Simulation summary

| Compound | Symmetry | Method | Largest spin moment within a sphere [μB] |
|---|---|---|---|
| Fe1 Ru4 Sc3 | P4/mmm | DFT (r2SCAN) | 3.25 |